DFT results

Within rev-vdW-DF2, GaB7N8 (Imm2) (at 1.5 GPa) is found to have a directionally averaged hole effective mass (harmonic mean) of 0.808 m_0.